Calculated properties

1. Ga-substituted SiGe (F-43m, 0.926% Ga occupancy on the Ge site, 2.2×10²⁰ cm⁻³), atomically ordered alloy, neutral dopants on a regular lattice, r2SCAN cell of the dopant-free crystal, SOC off: TASK on r²SCAN geometries (remark: not checked against measurements) energy of the conduction valley at L relative to the band edge (undoped host) 0.541 eV, change on doping in the energy of the conduction valley at L relative to the band edge 0.002 eV
2. F-covered bixbyite In2O3(111) with 3.4 F atoms per nm², ligand transfer F* + Sn(acac)2 → acac* + SnF(acac), which hands acac to a top In atom (originally bonded to 3 O and 3 F), 1.78 nm² slab cell: ωB97M-V//r²SCAN+rVV10 (remark: not checked against measurements) reaction energy (from the separated reactants to the separated products, in the surface's lowest form found) -0.57 eV
3. cubic AlIn3As4 (space group P-43m, #215), Cr interstitial, alloy with an ordered atomic arrangement: r²SCAN+rVV10 Bader charge of the Cr atom (defect charge +2) 0.89 e, Bader charge of the Cr atom (defect charge +1) 0.71 e
4. H_i in the interfacial region of SiO2 on Si(111), distance to interface 2 = 2.0 Å, in a-SiO2, CN(O) = 1 at q = +1, CN(H) = 1 at q = -1: TASK (remark: one site in one model; shallow levels aren't counted; the defect moves or rebonds away from this site) stable charge with the Fermi level at the VBM of Si 1 e, stable charge with the Fermi level at the CBM of Si -1 e
5. tetragonal Al3Ta (tantalum trialuminide) (space group I4/mmm, #139), 0.2 at% Ta above stoichiometry, D0_22 (tI8) polymorph: RPBE + transition-state theory with r²SCAN vibrations (remark: the same calculation in r2SCAN missed its lab check on diffusion in compounds; a lower path may exist) Arrhenius activation energy at 300 °C of the net-transport (not tracer) diffusivity of whole formula units (in the basal plane) 2.15 eV, log10 of the net-transport (not tracer) diffusivity of whole formula units in cm²/s at 100 °C (in the basal plane) -33.0, log10 of the net-transport (not tracer) diffusivity of whole formula units in cm²/s at 300 °C (in the basal plane) -22.9, log10 of the net-transport (not tracer) diffusivity of whole formula units in cm²/s at 400 °C (in the basal plane) -20.1
6. W at the Σ5 (310)[001] symmetric tilt grain boundary in fcc Cu, solute coverage of 1.24 nm⁻²: DFT-PBEsol (remark: the same calculation in r2SCAN missed its lab check) segregation energy from its most stable site in bulk Cu (negative if bound) (most stable site) -0.72 eV
7. antimony substituted for silicon at the coincidence interface between silicon-terminated CoSi2(111) and ruthenium (0001), one solute per 0.86 nm² of interface, lattice-matched at 7:13 surface cells with a 5.2° twist, mismatch strain of 2% and 2% taken up by Ru: DFT-r2SCAN (remark: not checked against measurements; an idealized interface, with no sites tried inside the Ru; the conductor would break within itself first) free-surface segregation energy from a substitutional site in bulk CoSi2 (negative if bound) (solute on the CoSi2 fracture surface) -2.38 eV
8. the gas-phase ion-pair formation e⁻ + PtCp(OH) → PtCp⁺ + OH⁻ + e⁻: PBE0-D3(BJ)//ωB97X-D3(BJ) (remark: not checked against measurements; a ground state's spin is unsure) thermochemical threshold energy at 0 K 9.24 eV
9. atomic N adsorbed on bare α-quartz SiO2(0001), closed by siloxane bridges, coverage 0.70 per nm², reacted: NO (with O from the surface, on Si): rev-vdW-DF2//r²SCAN+rVV10 (remark: not checked against measurements; other products may be lower) reactive adsorption energy from the gas (negative if exothermic) -0.79 eV
10. CH3C(CH)OH* on Co/Si-terminated CoSi2(110): optB88-vdW//rev-vdW-DF2 (remark: the same calculation in rev-vdW-DF2 missed its lab check) formation energy (against CH4(g), H2O(g) and H2(g)) 2.46 eV
11. the reaction Al(CH3)ClI* → Al(CH3)I* + Cl* on Al-terminated θ-CuAl2(001): RPBE//rev-vdW-DF2 (remark: this method puts whole depositions too far uphill) reaction energy (each species adsorbed separately) 0.05 eV
12. clean α-Al2O3(0001), reaction AlCl3(py)* + 3 H* (on O) → Al vacancy holding 3 H + AlCl3(py)(g) (py = pyridine) at a top Al atom (originally bonded to 3 O), 1.37 nm² slab cell: HSE06-D3(BJ)//r²SCAN+rVV10 (remark: not checked against measurements; a state may be metastable) desorption energy of the etch product 2.60 eV
13. clean (-111) surface of monoclinic ZrO2, ordered monolayer of the carboxylic acid C5H10O2 (R-COOH → RCOO* + H*, R = butyl, H* on a surface anion): rev-vdW-DF2 (remark: this kind of calculation missed its lab check) packing density with the lowest energy per molecule (out of 2.25 and 4.51) 2.25 molecules/nm²
14. germanium-I, defect pair of a vacancy and substitutional P, at the experimental lattice parameters, charge state -1: DFT-r2SCAN (remark: such values missed their lab check; the ground state's spin is unsure; one k-point can split like atoms by about 0.3 eV) initial-state Ge 2p binding-energy shift from the perfect crystal (one atom 2.6 Å from the defect's centre) -0.80 eV, initial-state Ge 2p binding-energy shift from the perfect crystal (mean over 2 atoms 2.7 Å from the defect's centre) 0.01 eV, initial-state Ge 2p binding-energy shift from the perfect crystal (mean over 3 atoms 3.0 Å from the defect's centre) 0.01 eV, initial-state Ge 2p binding-energy shift from the perfect crystal (mean over 2 atoms 3.9 Å from the defect's centre) -0.01 eV, initial-state Ge 2p binding-energy shift from the perfect crystal (mean over 2 atoms 4.1 Å from the defect's centre, the 3rd highest in value of 3 sorts there) -0.40 eV, initial-state Ge 2p binding-energy shift from the perfect crystal (mean over 2 atoms 4.1 Å from the defect's centre, the 2nd highest in value of 3 sorts there) -0.30 eV
15. gaseous Zn(dmae)2, name: bis(2-dimethylaminoethoxo)zinc: ωB97X-D3(BJ) Hirshfeld charge on the Zn atom 0.48 e, Hirshfeld charge on each 2-dimethylaminoethoxo ligand -0.24 e
16. cleavage of the Ge–Si bond by NH3 in water for the GeH2(SiH3)-SiH3 cluster model of SiGe, direct mechanism with no adduct intermediate, 3 additional explicit waters, etchant concentration 1 mol/L: ωB97M-V/SMD//B3LYP-D4 (remark: this method missed its lab check) Gibbs energy of the reactant complex relative to the separated reactants (25 °C) 28.0 kJ/mol, Gibbs energy of the intermediate relative to the separated reactants (with the bond broken and a new group on the center, 25 °C) 159.8 kJ/mol, Gibbs energy of the second transition state relative to the separated reactants (2 H transfers, 25 °C) 176.1 kJ/mol, Gibbs energy of the product complex relative to the separated reactants (25 °C) 39.3 kJ/mol
17. Hf0.5Zr0.5O2 in space group Pca2₁ (No. 29), (111) thin film under -3% epitaxial strain, equal biaxial, one Hf16Zr16O64 SQS supercell, single-domain, Cartesian 1 along the longest lattice vector of the polar cell, 3 along +P with fluorite as the zero of polarization: DFT-PBEsol (remark: not checked against measurements) piezoelectric constant e33 -2.24 C/m², piezoelectric constant e31 -1.09 C/m², piezoelectric constant e32 -1.84 C/m², piezoelectric constant e15 -0.13 C/m², piezoelectric constant e24 0.82 C/m²
18. cubic GaP (gallium phosphide) (space group F-43m, #216), Ca substituting for Ga at the (110) antiphase boundary, with an in-plane translation away from the ideal structure, q = -1: r²SCAN (VASP) Bader charge of Ca (on the site nearest the fault plane) 1.5 e, shortest Ca-P distance (on the site nearest the fault plane) 2.800 Å, displacement of Ca off its site (on the site nearest the fault plane) 0.94 Å, Bader charge of Ca (far from the fault) 1.4 e, shortest Ca-P distance (far from the fault) 2.654 Å, displacement of Ca off its site (far from the fault) 0.05 Å
19. exchange reaction H2O2 + [Ge(OH)5]⁻ ⇌ H2O + [Ge(HO2)(OH)4]⁻ in aq. solution, ligand, in any protonation state: peroxide: PBE0-D3(BJ)/SMD//B3LYP-D4 with 12 explicit outer waters (remark: not checked against measurements, and ωB97M-V/SMD's mean absolute error on binding constants is 1.8 log units) log10 of the equilibrium constant at 25 °C 2.2
20. free-standing GaS monolayer with S at the Ga site: DFT-HSE06 (remark: a further charge may be stable) most stable charge with Fermi level in mid gap -1 e, highest stable charge 1 e, lowest stable charge -1 e
21. Si migration at Mo(110) (toward the bulk), 1.8 Si atoms/nm², from its most stable site on the surface to that 2.15 to 4.3 Å deep: rev-vdW-DF2 (remark: not checked against measurements; the saddle leads to a state with a displaced host atom) rate prefactor (300 °C) 1.7e+12 s⁻¹
22. the reaction SiHI3* → SiI3* + H* on Si-terminated tetragonal WSi2(112): r²SCAN+rVV10//rev-vdW-DF2 (remark: the same calculation in rev-vdW-DF2 missed its lab check; further bonds break past the saddle) energy of the transition state relative to the gas-phase reactant -0.49 eV
23. the Al vacancy on Al/Zr-terminated L12 Zr3Al(100), top atoms shifted to the lowest form found in the cut's own cell: PBEsol + transition-state theory with r²SCAN vibrations (remark: the same calculation in r2SCAN missed its lab check on pure metals' adatoms) log10 of the defect's own diffusion coefficient in cm²/s at 300 °C -14.5, log10 of the surface mass-transport diffusivity δD in cm³/s at 100 °C (stoichiometric crystal) -44.6, log10 of the surface mass-transport diffusivity δD in cm³/s at 300 °C (stoichiometric crystal) -32.1, log10 of the surface mass-transport diffusivity δD in cm³/s at 400 °C (stoichiometric crystal) -28.6
24. cubic SiC (silicon carbide) (space group F-43m, #216), substitutional C on the Si site at the (111) intrinsic stacking fault, charge state 0: PBEsol on rescaled r²SCAN geometries (VASP) (remark: not checked against measurements) segregation energy (on the site nearest the fault plane, negative if bound) 0.013 eV, segregation energy (on the lowest site near the fault, negative if bound) -0.020 eV